First-principles data

Task: estimate the r²SCAN with spin–orbit coupling result for As₂Sr (space group P2₁/c).
Answer: bandgap (r2SCAN, SOC included) 0.75 eV